* clean (111) surface of bixbyite Sc2O3, reaction Sc(CH3COO)2* + CH3COOH(g) → Sc(CH3COO)3* + H* (on O) at a top Sc atom (originally bonded to 5 O), 1.67 nm² cell: ωB97M-V//r2SCAN+rVV10 (remark: not checked against measurements; a state may be metastable) reaction energy of the ligand's uptake -2.03 eV
* F-terminated Ge(100)-(2×1) (one F per dimer atom), etch step (*Ge)GeF3 + H2O(g) → *GeH + GeF3(OH)(g) (H2O breaking the last Ge-Ge back bond; once the site has reacted with 2 F2), 1.28 nm² cell: r2SCAN+rVV10 (remark: not checked against measurements) adsorption energy before reaction (negative if bound) -0.96 eV
* gaseous Ge(O)Me, name: methyloxogermanium: binary-encounter-Bethe (BEB) theory on Hartree-Fock orbitals with an ωB97M-V threshold (remark: this method missed its lab check; its ionization threshold is unsure) peak total electron-impact ionization cross section 7.40 Å²
* Bi (R-3m), cleavage on the (10-11) plane, A7 structure, cut between atomic planes 2.01 Å apart: DFT-r2SCAN traction (at a rigid opening of 1.4 Å) 5.11 GPa, traction (at a rigid opening of 1.9 Å) 3.23 GPa, traction (at a rigid opening of 2.6 Å) 1.46 GPa, traction (at a rigid opening of 3.6 Å) 0.33 GPa
* dangling bond on a Ga atom back-bonded to two As and one O, near the interface between Al2O3 and In0.5Ga0.5As(001) terminated by cations, 0.5 Å into the In0.5Ga0.5As from interface 1, the upper cation-terminated (001) face of In0.5Ga0.5As against Al2O3, total charge 0, reaction: among the atoms of Ga• + HCl, a step that breaks As-In, In-O, O-Al and Cl-H and forms In-O, In-Cl, Ga-H and Al-O: DFT-r2SCAN (remark: one path at one site in one model; an end point may not be fully relaxed; the reactants have a lower arrangement; not checked against measurements) energy of the initial state relative to the neutral dangling bond alone and HCl in the gas -0.08 eV
* amorphous Ga-Zn-O with Ga:Zn = 1:1, Ga atom (bonded to 4 O; 3.78 Å from the defect) at an O vacancy holding two H (charge 0; as two H on metals; the missing O was bonded to 2 Ga and 1 Zn; nearest metals Ga at 1.7 Å, Ga at 2.0 Å, Zn at 2.4 Å, Zn at 3.0 Å and Zn at 3.3 Å): DFT-r2SCAN (remark: not checked against measurements; a learned potential made the glass; with the core hole its sign may differ) initial-state Ga 1s binding-energy shift (relative to its element's mean in the defect-free film) -0.43 eV, initial-state Ga 1s binding-energy shift (relative to the same atom without the defect) -0.03 eV
* vanadium disilicide (P6222), C40 structure, in shear on (0001) along [01-10], other stresses relaxed: RPBE (remark: the same calculation in r2SCAN missed its lab check) ideal shear strength (first peak of the true stress) 21.6 GPa
* wurtzite Al0.75Sc0.25N alloyed with Mg and Si at 4.17% and 4.17% of the cation sites, respectively, stress-free, one quasi-random Al32Sc12Si2Mg2N48 cell, lowest unconstrained path found for polarization reversal in 48 formula units: HSE06 on r2SCAN+rVV10 geometries (remark: not checked against measurements) switching barrier 73.9 meV per formula unit